Calculated properties

glassy AlN, one Ar atom, diffusion bottleneck in one simulation cell, ring of 6 Al + 6 N, center 1.91 Å from the nearest unperturbed host atom, closest contact d(Ar–Al) = 2.25 Å | PBE0-D3(BJ) on r2SCAN+rVV10 geometries (remark: not checked against measurements; a learned potential made the glass; bonds of the glass change; a lower path may be missing; counted from a lower form of the glass) | energy barrier for diffusion along the easiest path through the glass (highest point minus lowest-energy site): 4.31 eV
uncovered (110) face of tungsten, surface W atom (bonded to H and 10 W, and to Si of the adsorbate; 0.1 Å above the adsorbate-free surface's top heavy atom; one of 3 alike) beside reacted SiH4 (split into SiH3 (on W) and H (on W)), at a coverage of 0.88/nm² | r2SCAN on r2SCAN+rVV10 geometries (remark: other products may be lower) | initial-state Bader charge of W (no core hole): 0.17 e | Q_Bader of W (final state, incl. core-hole charge): -0.48 e | max–min spread in initial-state W 4f7/2 chemical shifts among like atoms: 0.23 eV
amorphous Al2O3 with 7.2 OH per 100 Å² of surface, reaction C4H4N* + H* → pyrrole at a full inhibitor layer of pyrrole (bound by pyrrole + OH* → C4H4N* + H2O; 2.7 per nm²), 1.11 nm² of surface per supercell | transition-state theory on rev-vdW-DF2//r2SCAN+rVV10 (remark: r2SCAN+rVV10 missed its lab check on layers' densities and losses; one patch of a glass that a learned potential made; the slab has a lower form) | kB T² d ln k_fwd/dT at 250 °C: 0.46 eV | log10 of the forward rate constant in s⁻¹ at 250 °C: 8.7 | base-10 logarithm of the reverse rate coefficient in s⁻¹ at 250 °C: 5.7 | Ea,des of the gaseous product at 250 °C (Arrhenius): 0.45 eV | log10 k_des (k_des in s⁻¹) for the gaseous product at 250 °C: 11.4
Cu substituting for one Mo atom at a depth of 2.5 Å in Mo(111) | rev-vdW-DF2 (remark: this method missed its lab check on pure metals) | Cu-for-Mo substitution energy vs. solid copper and molybdenum: 1.34 eV